When Cs2RbTlF4 [P2/m, No. 10] is calculated with HSE06, the calculated least direct gap is 5.57 eV, the calculated band gap with spin-orbit coupling is 5.07 eV and the calculated least direct gap with spin-orbit coupling is 5.21 eV.
We ran HSE06 on KInSiF6 [P312, No. 149] and found that its calculated least direct gap is 5.34 eV and its calculated band gap with spin-orbit coupling is 5.27 eV.